rev-vdW-DF2 predicts that CNH/Rh(111) has a shortest bond from adsorbate C to surface Rh of 2.04 Å, a C-N bond length within the adsorbate of 1.25 Å and a N-H bond length within the adsorbate of 1.02 Å.